Calculated properties

Crystal	Symmetry	Case	Theory	¹³C Fermi contact term a [MHz]	¹³C anisotropic hyperfine parameter b (A∥ = a + 2b) [MHz]	net spin within the atom's Voronoi cell [electrons]
C	Fd-3m	Mo on C's site, charge -1, spin 1/2, about D2d symmetry, nucleus: C with 4 C at 1.54 to 1.56 Å, 2.96 Å from the atom with the most spin, mean of 4 alike	DD-PBE0 on HSE06 geometries	2.00	0.75	0.004
4H-CSi	P6₃mc	Be-P pair (Be_Si–P_C), 4H polytype, charge 0, spin 1/2, on the hexagonal site of Si and the quasi-cubic site of C, about C1 symmetry, nucleus: C with 4 Si at 1.88 to 1.90 Å, 5.97 Å from the atom with the most spin	PBEsol on HSE06 geometries	8.25	4.19	0.040